Simulation summary

- ordered Hf0.75Zr0.25N in R-3m: r²SCAN formation enthalpy -1.90 eV/atom